Simulation summary

crystal & symmetry & system & theory & result \\
\hline
Ti4Ta4CrMo & P-1, triclinic & -3.6% biaxial strain in the (001) plane, other dimensions held & DFT (r2SCAN) & lowest q = 0 optical phonon frequency ν_opt (minus sign if imaginary) 97.19 cm^-1 \\
Mg2V2O7 & P-1 & -3% biaxial strain in the (010) plane, other dimensions held & DFT (r2SCAN) & computed direct gap Eg,dir 3.070 eV \\